Computed values

formula	case	method	remark	lattice parameter a [Å]	shift in the vacuum electrostatic potential step, Δ(V_above − V_below) [mV]	out-of-plane 2D switchable polarisation (magnitude of ΔP_z/2) [pC/m]	E_b for sliding from AbC BcA stacking [meV per unit cell]	sliding barrier per area (out of AbC BcA stacking) [meV/Å²]	barrier for layer sliding away from the AbC AbC registry [meV per unit cell]
PtSSe/SnS2 heterobilayer (PtSSe on top, ordered Se-Pt-S from the bottom) under interlayer sliding from AbC AbC to AbC BcA stacking	atomic planes listed from the bottom, A/B/C for anions, layers strained to share one in-plane unit cell	LDA	not checked against measurements	3.607	99.9	0.442	29.21	2.592	23.36